First-principles data

| Crystal | Symmetry | System | Method | Remark | Result |
|---|---|---|---|---|---|
| tetragonal CoAu | P4/mmm | - | PBE | - | a-axis length 2.759 Å; length of lattice vector c 3.837 Å; density 14.55 g/cm^3; mean nearest-neighbor separation 2.736 Å; shortest interatomic contact 2.736 Å |
| orthorhombic ordered Ge₀.₅Sn₀.₅O₂ | Cmmm | (010) facet, slab thickness = 13.3 Å | TPSS | doubtful: it includes the strain energy of another functional's geometry | surface formation energy 1.0 J/m2 |
| orthorhombic Hf₂ZrTiO₈ | Cmm2 | Liᵢ⁰, 24-atom supercell, elemental reference states | MACE-MPA-0 (machine-learned potential) | - | formation enthalpy -1.3 eV |
| monoclinic ordered In₀.₅Sc₀.₅N | Cm | Nᵢ⁰, 36-atom host supercell | PBEsol | - | net spin magnetization integrated over the cell 1 μ_B; maximum local spin moment 0.166 μ_B |
| trigonal MgBe₂As₂ | P3̄m1 | (112̄0) facet, slab thickness = 11.3 Å | r²SCAN | - | mean nearest-neighbor separation 2.337 Å; film thickness (nucleus to nucleus) 9.741 Å; shortest interatomic contact 2.201 Å |
| MoWTe4 | C2/m | sheet, 2 layers | rVV10 | - | mean nearest-neighbor separation 2.765 Å; out-of-plane distance between the outermost atoms 10.78 Å; avg. interlayer spacing 7.125 Å |
| orthorhombic CoAs | Pnma | (010) facet, slab thickness = 5.2 Å | MACE-MPA-0 (machine-learned potential) | - | surface formation energy 1.2 J/m2 |
| TiRuO4 | P-421m | - | r²SCAN | - | average volume per atom 10 Å3/atom |